Calculations on the AlF dissociation step on Al-terminated Ni2Al3(10-11) (AlF(a) → Al(a) + F(a)) with optB88-vdW//rev-vdW-DF2 (remark: the same calculation in rev-vdW-DF2 missed its lab check) yield an intrinsic activation energy of the surface step, from the adsorbed reactant of 0.59 eV and an apparent activation barrier, referenced to the gas-phase reactant of -1.40 eV.
With RPBE//rev-vdW-DF2, we obtain for the reaction CH3CH2CH2C* → CH3CH2CHC* + H* on Si-terminated HfSi(210) (axes b < c < a) an intrinsic activation energy of the surface step, from the adsorbed reactant of 0.62 eV.
With r²SCAN+rVV10//rev-vdW-DF2, we obtain for the elementary step Si3H8* → SiH3SiH2SiH2* + H* on tetragonal MoSi2(112) (Si termination) with CO pre-adsorbed at 9.7 per nm² (1.24 nm² cell) (remark: the same calculation in rev-vdW-DF2 missed its lab check on clean surfaces' barriers; the surface itself rearranges; the layer rearranges into a lower form than its reference; the layer has a lower arrangement that the search missed; counts from the reactant's rearranged layer; the top may be too high, as its layer is in a higher form than the reactant's; may include a further rebuilding of the surface; the top lies below the separated reactants or products) an intrinsic activation energy of the surface step, from the adsorbed reactant of 0.55 eV.
Calculations on the elementary step *N2O → *NO + *N on Ru(0001) in the presence of 1.9 adsorbed MeCp per nm² (1.59 nm² cell) with r²SCAN+rVV10//rev-vdW-DF2 (remark: the same calculation in rev-vdW-DF2 missed its lab check on clean surfaces' barriers) yield an intrinsic activation energy of the surface step, from the adsorbed reactant of 0.20 eV, an ETS − E(separately adsorbed products) of 2.45 eV and an apparent activation barrier, referenced to the gas-phase reactant of -1.40 eV.
Calculations on the reaction Ti(N(CH3)2)2Cl2* → Ti(N(CH3)2)2Cl* + Cl* on Al-terminated γ-TiAl(110) precovered with 3.7 N(CH3)2 per nm² (1.37 nm² cell) with rev-vdW-DF2 (remark: this method missed its lab check on clean surfaces' barriers; the program warned about an electronic state; the layer rearranges into a higher form than its reference, and a lower one may exist) yield an intrinsic activation energy of the surface step, from the adsorbed reactant of 1.37 eV and an apparent activation barrier, referenced to the gas-phase reactant of 0.78 eV.
Calculations on the surface reaction SiBr(CH3)3_ads → SiBr(CH3)2_ads + CH3_ads over W(110) with r²SCAN+rVV10//rev-vdW-DF2 (remark: the same calculation in rev-vdW-DF2 missed its lab check; only an estimate, as no saddle converged; further bonds break past the saddle; the top lies below the separated reactants or products) yield an intrinsic activation energy of the surface step, from the adsorbed reactant of 0.48 eV and an apparent activation barrier, referenced to the gas-phase reactant of -0.41 eV.
Calculations on the reaction Ru(chd)(CO)3* → Ru(chd)(CO)2* + CO* on Al-terminated RuAl(100) precovered with 22.3 Ru per nm² (1.61 nm² cell, chd: 1,3-cyclohexadiene) with RPBE//rev-vdW-DF2 (remark: the surface itself rearranges; may include the slab's own magnetism; the layer rearranges into a higher form than its reference, and a lower one may exist; an adsorbate's ring lies on the surface, and has nearly left its metal; it may split as it lands; the barrier may be too high, as the path starts above the reactants' lowest state; the search may have missed a lower arrangement of the layer) yield an intrinsic activation energy of the surface step, from the adsorbed reactant of 0.22 eV.
With RPBE//rev-vdW-DF2, we obtain for the reaction Si3H8* → SiH3SiH2* + SiH3* on Si-terminated MnP-type RhSi(011) (axes b < a < c) precovered with 4.4 PF3 per nm² (1.58 nm² cell) (remark: it may split as it lands; only an estimate, as no saddle converged; the reactant is unbound in this method, so this means little) an intrinsic activation energy of the surface step, from the adsorbed reactant of 1.44 eV.
With rev-vdW-DF2, we obtain for CHCHCHCHCCH* → CHCHCHCH* + CHC* on Hf/N-terminated HfN(100) (remark: this method missed its lab check; a much lower path may exist) an intrinsic activation energy of the surface step, from the adsorbed reactant of 1.33 eV.
With optB88-vdW//rev-vdW-DF2, we obtain for the reaction Si3H8* → SiH3SiH2* + SiH3* on Ni-terminated δ-Ni2Si(100) (axes b < a < c) precovered with 2.9 PF3 per nm² (1.05 nm² cell) (remark: the same calculation in rev-vdW-DF2 missed its lab check on clean surfaces' barriers; the layer rearranges into a higher form than its reference, and a lower one may exist; an adsorbate has partly split; it may split as it lands; the barrier may be too low, as DFT didn't follow the whole path) an intrinsic activation energy of the surface step, from the adsorbed reactant of 0.30 eV.
Calculations on SiHCl3(ad) → SiCl3(ad) + H(ad) on Co/Si-terminated CoSi(100) precovered with 20.5 × 10¹⁴ Co atoms/cm² (1.17 nm² cell) with rev-vdW-DF2 (remark: this method missed its lab check on clean surfaces' barriers; it may split as it lands; the path may rise further; only an estimate, as no saddle converged; further bonds break past the saddle) yield an intrinsic activation energy of the surface step, from the adsorbed reactant of 0.33 eV.
With r²SCAN+rVV10//rev-vdW-DF2, we obtain for the elementary step CH3OH* → CH3* + OH* on Ir(211) at an F precoverage of 12.8 nm⁻² (1.09 nm² cell) (remark: the same calculation in rev-vdW-DF2 missed its lab check on clean surfaces' barriers; the barrier may be far too high, as the path may not begin at the reactant's lowest pose) an intrinsic activation energy of the surface step, from the adsorbed reactant of 1.83 eV and a transition-state energy relative to that on the clean surface, both referenced to the gas phase of -0.11 eV.
Calculations on PH3(ads) → PH2(ads) + H(ads) on CoSi2(110) with mixed Co/Si termination with optB88-vdW//rev-vdW-DF2 (remark: the same calculation in rev-vdW-DF2 missed its lab check) yield an intrinsic activation energy of the surface step, from the adsorbed reactant of 0.85 eV and an apparent activation barrier, referenced to the gas-phase reactant of -0.53 eV.
Calculations on the reaction SiH2OCH(CH3)2* → SiHOCH(CH3)2* + H* on Si/Ti-terminated Ti5Si3(0001) with r²SCAN+rVV10//rev-vdW-DF2 (remark: the same calculation in rev-vdW-DF2 missed its lab check; run without spin, with rev-vdW-DF2's change with spin added; the program warned about an electronic state; the barrier may be too low, as DFT didn't follow the whole path) yield an intrinsic activation energy of the surface step, from the adsorbed reactant of 0.72 eV.
Calculations on Ni(CH2CHCH2)2* dissociation into Ni(CH2CHCH2)(CH2CCH2)* and H* on Si-terminated NiSi2(111) with 7.8 preadsorbed Cl atoms per nm² (1.15 nm² cell) with optB88-vdW//rev-vdW-DF2 (remark: the same calculation in rev-vdW-DF2 missed its lab check on clean surfaces' barriers; it may split as it lands; the surface itself rearranges; the layer rearranges into a higher form than its reference, and a lower one may exist) yield an intrinsic activation energy of the surface step, from the adsorbed reactant of 2.58 eV.
With optB88-vdW//rev-vdW-DF2, we obtain for the surface step SiIOCH(CH3)2* → CH3CH(CH3)O* + SiI* on silicon/titanium-terminated C54-TiSi2(131), cell axes a < b < c (remark: the same calculation in rev-vdW-DF2 missed its lab check) an intrinsic activation energy of the surface step, from the adsorbed reactant of 0.39 eV.
With optB88-vdW//rev-vdW-DF2, we obtain for the reaction Al(CH3CH(CH2)CH3)(Me-amd)* → Al(Me-amd)* + CH3CH(CH2)CH3* on Al-terminated NiAl(100) (Me-amd: N,N'-dimethylacetamidinate) (remark: the same calculation in rev-vdW-DF2 missed its lab check) an intrinsic activation energy of the surface step, from the adsorbed reactant of 1.66 eV.
Calculations on the surface reaction CH3CHCH* → CH3CCH* + H* over η2-CuAl(001) (Al/Cu termination, b < c < a setting) with r²SCAN+rVV10//rev-vdW-DF2 (remark: the same calculation in rev-vdW-DF2 missed its lab check) yield an intrinsic activation energy of the surface step, from the adsorbed reactant of 1.04 eV.
With optB88-vdW//rev-vdW-DF2, we obtain for the reaction Rh(EtCp)(chd)* → Rh(cyclo[CH2CHCHCHCHCH])(EtCp)* + H* on Rh(111) precovered with 5.7 NH per nm² (1.57 nm² cell, chd: 1,3-cyclohexadiene) (remark: the same calculation in rev-vdW-DF2 missed its lab check on clean surfaces' barriers) an intrinsic activation energy of the surface step, from the adsorbed reactant of 1.38 eV and an apparent activation barrier, referenced to the gas-phase reactant of 0.16 eV.
Calculations on the formation of SiH2I* and I* from SiH2I2* on the Ni/Si-terminated NiSi(111) slab with Cl preadsorbed at an areal density of 6.9 nm⁻² (1.16 nm² cell) with RPBE//rev-vdW-DF2 (remark: it may split as it lands; the barrier may be too low, as DFT didn't follow the whole path; the reactant is unbound in this method, so this means little) yield an intrinsic activation energy of the surface step, from the adsorbed reactant of 2.02 eV.
With optB88-vdW//rev-vdW-DF2, we obtain for the elementary step Mo(CH2CHCHCH2)(CH2CHCCH2)* → Mo(CH2CHCHCH2)* + CH2CHCCH2* on Mo(110) at an O precoverage of 8.0 nm⁻² (1.12 nm² cell) (remark: the same calculation in rev-vdW-DF2 missed its lab check on clean surfaces' barriers; the layer rearranges into a higher form than its reference, and a lower one may exist; DFT didn't follow the whole path) an intrinsic activation energy of the surface step, from the adsorbed reactant of 1.05 eV and an ETS − E(separately adsorbed products) of 1.14 eV.
With r²SCAN+rVV10//rev-vdW-DF2, we obtain for the reaction Ta((CH3)3CN)(N(CH3)2)(NH2)* → Ta((CH3)3CN)(HN(CH3)2)(NH)* on N-terminated ε-TaN(10-11) (remark: the same calculation in rev-vdW-DF2 missed its lab check) an intrinsic activation energy of the surface step, from the adsorbed reactant of 1.62 eV.
Calculations on the surface step Co(CO)2(ads) → Co(CO)(ads) + CO(ads) on Al/Co-terminated CoAl(110) with a preadsorbed CO coverage of 6.6 nm⁻² (0.91 nm² cell) with rev-vdW-DF2 (remark: this method missed its lab check on clean surfaces' barriers; the program warned about an electronic state; the layer rearranges into a higher form than its reference, and a lower one may exist) yield an intrinsic activation energy of the surface step, from the adsorbed reactant of 0.87 eV.
With optB88-vdW//rev-vdW-DF2, we obtain for the reaction Al(C2H5)3* → Al(C2H5)2* + C2H5* on Al-terminated Al3Ti(110) precovered with 2.9 CH3CH(CH3)O per nm² (1.4 nm² cell) (remark: the same calculation in rev-vdW-DF2 missed its lab check on clean surfaces' barriers; an adsorbed state may be short-lived; the layer rearranges into a lower form than its reference) an intrinsic activation energy of the surface step, from the adsorbed reactant of 0.37 eV.
Calculations on the reaction Al(dmap)I2* → AlI2* + dmap* on Al/Cu-terminated θ-CuAl2(101) (dmap: 1-dimethylamino-2-propoxide) with RPBE//rev-vdW-DF2 (remark: an earlier saddle may be higher; the reactant is unbound in this method, so this means little) yield an intrinsic activation energy of the surface step, from the adsorbed reactant of 0.70 eV.
With RPBE//rev-vdW-DF2, we obtain for the surface step Co(CH3N(CH3)CH2CHN(CH3)CH3)Cl2* → CoCl2* + CH3N(CH3)CH2CHN(CH3)CH3* on the Co(0001) surface an intrinsic activation energy of the surface step, from the adsorbed reactant of 0.07 eV.
Calculations on Zr(CH3)I3* → ZrI3* + CH3* on aluminum-terminated D0₂₃-phase ZrAl3(110) with optB88-vdW//rev-vdW-DF2 (remark: the same calculation in rev-vdW-DF2 missed its lab check) yield an intrinsic activation energy of the surface step, from the adsorbed reactant of 0.56 eV.